DFT results

AsSbSe₃ [Pnma], Sn_Sb defect, site fraction 1/8 by DFT (LDA) (remark: doubtful: it includes the strain energy of another functional's geometry) → substitution energy E_sub -0.07 eV
WNbS₄ [Cm], free-standing 2D crystal, layer number N = 1 by DFT (LDA) → electronic density of states near the Fermi level (within about 0.2 eV) 0.460 states/eV per atom